Computed values

According to r2SCAN+rVV10, dicobalt hexacarbonyl tert-butylacetylene adsorbed on bare Ru(0001) (coverage 0.63 per nm², intact) (remark: partly dissociated, with a bond stretched by over 18%) has a shortest bond from adsorbate Co to surface Ru of 2.58 Å, a shortest bond from adsorbate C to surface Ru of 2.07 Å, a shortest bond from adsorbate O to surface Ru of 2.15 Å, a shortest bond from adsorbate H to surface Ru of 1.86 Å, a largest change in Co-C bond length on adsorption of 0.673 Å and a largest change in Co-Co bond length on adsorption of 0.188 Å.